DFT results

cubic LiInW2O6 in Fm-3m, cubic by PET-MAD-S 1.6 (machine-learned potential) (remark: doubtful: the cell and its end members may not have kept one structure) → mixing enthalpy with respect to R-3c LiWO3 and R-3c InWO3 56.72 meV per atom